DFT results

compound; symmetry; system; functional; near-Fermi-level density of states (DOS, window half-width ≈ 0.4 eV) [states/eV per atom]
trigonal Nb₂Pt₃S₆Se₄; P3m1, #156; -; LDA; 0.316
cubic Mo₃Ru; Pm-3n, #223; Ag(Ru), 1 in every 8 substituted; LDA; 1.077
luzonite Cu₃AsS₄; -; Au(As), 1 in every 4 substituted; PBEsol; 0.413
triclinic TiAlNb₂C₄; P-1, #2; neutral Al(Nb), supercell size: 32 atoms; r2SCAN; 0.184